r2SCAN+rVV10 run on Pm-3m ErMg (100) on a Fm-3m ZrN (100) substrate finished: work of separation = 2.16 J/m², shortest distance across = 2.46 Å, contact potential = 0.962 eV
r2SCAN+rVV10 run on Fm-3m Pd (111) on a Pm-3m ScAl3 (111) substrate finished: work of separation = 4.45 J/m², shortest distance across = 2.32 Å, contact potential = 0.934 eV
r2SCAN+rVV10 run on Fm-3m BaO (100) on a Pnnm FeAs2 (010) substrate, coincidence cell 2 finished: work of separation = 0.514 J/m², shortest distance across = 3.50 Å, interface dipole = -1.81 eV
r2SCAN+rVV10 run on P6_3/mmc CuScO2 (10-10) on a P6_3mc InN (11-20) substrate finished: work of separation = 0.832 J/m², shortest distance across = 2.05 Å, interface dipole = -0.191 eV
r2SCAN+rVV10 run on Fm-3m VN(100) on F-43m GaN(100) (remark: this method failed a lab check: work of separation) finished: work of separation = 2.75 J/m²
r2SCAN+rVV10 run on P4/nmm PrOI (001) on a Pc Ag2ZnSiS4 (010) substrate finished: work of separation = 0.232 J/m², shortest distance across = 3.63 Å, interface dipole = -0.140 eV
r2SCAN+rVV10 run on Fm-3m LiF (100) on an I4/mcm KN3 (112) substrate finished: work of separation = 0.348 J/m², shortest distance across = 2.14 Å, interface dipole = 0.180 eV
r2SCAN+rVV10 run on P6/mmm LaCu2 (10-10) on a Fm-3m HfN (100) substrate finished: work of separation = 2.33 J/m², shortest distance across = 2.01 Å, contact potential = 1.86 eV
r2SCAN+rVV10 run on Fm-3m NaCl(100) on Aem2 Bi2TeO5(100) finished: work of separation = 0.378 J/m², shortest distance across = 2.47 Å, interface dipole = 0.326 eV
r2SCAN+rVV10 run on R-3m CdCl2 (0001) on a R-3m KBiS2 (11-20) substrate finished: work of separation = 0.201 J/m², shortest distance across = 3.15 Å, interface dipole = 0.0389 eV
r2SCAN+rVV10 run on C2/c BiVO4 (110) on a C2/c GdNbO4 (110) substrate, coincidence cell 2 finished: work of separation = 2.15 J/m², shortest distance across = 2.33 Å, interface dipole = 1.28 eV
r2SCAN+rVV10 run on Fm-3m SrF2 (110) on a Pnma Sr3SiO (100) substrate finished: work of separation = 0.693 J/m², shortest distance across = 2.42 Å, interface dipole = -1.16 eV
r2SCAN+rVV10 run on Fm-3m ZrN(100) on Im-3m Fe(100) finished: work of separation = 2.01 J/m², shortest distance across = 2.12 Å, contact potential = -1.68 eV
r2SCAN+rVV10 run on I-43d Bi4Si3O12(110) on F-43m BeS(110) finished: work of separation = 0.820 J/m², shortest distance across = 1.51 Å, interface dipole = -0.845 eV
r2SCAN+rVV10 run on F-43m LiZnP (110) on a Pm-3m BaSnO3 (110) substrate finished: work of separation = 1.37 J/m², shortest distance across = 1.91 Å, interface dipole = -0.0877 eV
r2SCAN+rVV10 run on P-3m1 TiSe2(0001) on F-43m ZnTe(100), fit 2 (remark: this method failed a lab check: work of separation) finished: work of separation = 0.314 J/m²
r2SCAN+rVV10 run on F-43m ZnTe (111)B on a P-3m1 Ag2BaS2 (0001) substrate finished: work of separation = 1.02 J/m², shortest distance across = 2.27 Å, interface dipole = 0.901 eV
r2SCAN+rVV10 run on P6_3mc CdSe (10-10) on an I4_1/amd GdVO4 (100) substrate finished: work of separation = 0.318 J/m², shortest distance across = 2.39 Å, interface dipole = 0.402 eV
r2SCAN+rVV10 run on P4/nmm NdOCl (001) on an Amm2 BaTiO3 (100) substrate finished: work of separation = 0.669 J/m², shortest distance across = 2.63 Å, interface dipole = -0.757 eV
r2SCAN+rVV10 run on Ir(001) on LaInO3(001) (orthorhombic perovskite structure) (remark: this method failed a lab check: a work of adhesion's change between two substrates) finished: work of separation = 2.24 J/m², work of adhesion (at most twice the metal's surface energy) = 2.24 J/m², contact angle = 112 degrees
r2SCAN+rVV10 run on P-3m1 HfS2 (0001) on a P-3m1 ZrS2 (0001) substrate finished: work of separation = 0.305 J/m², shortest distance across = 3.63 Å, interface dipole = -0.0109 eV
r2SCAN+rVV10 run on Pm-3m SrTl (110) on a Fm-3m CaO (100) substrate (remark: this method failed a lab check: work of separation) finished: work of separation = 0.600 J/m²
r2SCAN+rVV10 run on P6_3/mmc V2AlC (0001) on a F-43m ZnS (110) substrate, coincidence cell 3 (remark: this method failed a lab check: work of separation) finished: work of separation = 2.62 J/m²
r2SCAN+rVV10 run on P-4m2 HgCdTe2 (100) [zincblende (110)] on a Pnma YScO3 (001) substrate finished: work of separation = 0.634 J/m², shortest distance across = 2.22 Å, interface dipole = 0.562 eV